According to DFT-PBEsol, the (100) surface of Sr2CuCrO3S in P4/nmm (5.8 Å film) has an ionization energy of 2.80 eV.
At the DFT-r2SCAN level, a (101)-oriented ordered Zr<sub>2</sub>Ge<sub>0.5</sub>Si<sub>0.5</sub> surface in P4/mcc (film thickness 6.2 Å) shows a surface energy of 2.02 J/m2.
At the WC level, a Se dopant on an O site (4-fold site) in BiMg<sub>2</sub>PO<sub>6</sub> in Cmcm (1-in-24 replacement) (remark: doubtful: it includes the strain energy of another functional's geometry) shows a substitution energy of 4.62 eV.
According to PBEsol0, Li<sub>8</sub>PbNa<sub>7</sub>S<sub>8</sub> in Cm (intermediate pair) (remark: doubtful: it includes the strain energy of another functional's geometry) has an interaction energy of the pair (negative for attraction) of -0.784 eV.
According to DFT-r2SCAN, a Ca dopant on an Y site in PtRhYSi<sub>2</sub> in Cmme (1-in-6 replacement) has a substitution energy of 0.82 eV.
According to rVV10, a neutral Ga-site vacancy (site 1 of 7) in Ga<sub>7</sub>InTe<sub>2</sub>Se<sub>6</sub> in P1 (32-site supercell) (remark: doubtful) has a net spin moment of the cell of 0.464 μB and a largest spin moment on one atom of 0.036 μB.
At the r2SCAN+D3(BJ) level, Y<sub>2</sub>Cs<sub>2</sub>S<sub>3</sub>Te in P3m1 (remark: doubtful: it includes the strain energy of another functional's geometry) shows an energy of formation of -2.08 eV/atom.
At the DD-RSH-CAM level, a S dopant on an I site in Rb<sub>3</sub>OI in P6<sub>3</sub>/mmc (1-in-6 replacement) shows a net spin moment of the cell of 1 μB and a largest spin moment on one atom of 0.138 μB.
According to PBEsol+DMFT, a Pt dopant on a Mn site (4-fold site) in Mn<sub>7</sub>YO<sub>12</sub> in Im-3 (1-in-14 replacement) (remark: not the ground state) has a largest lasting moment of a d shell in the paramagnet of 3.970 μB and a largest instantaneous moment of a d shell of 4.047 μB.
At the DFT (LDA) level, the (11-20) surface of CaNiSi2 in P63/mmc (5.8 Å film) shows a work function of 4.06 eV.
According to optB88-vdW, Hf substituting for Y in Ba2YTaO6 in I4/m (1 in 4) (remark: doubtful: it includes the strain energy of another functional's geometry) has a substitution energy of 0.94 eV.
At the PBEsol+D3 level, MgSrSe<sub>2</sub> in R-3m (remark: without LO-TO splitting) shows a top optical phonon of 268 cm-1.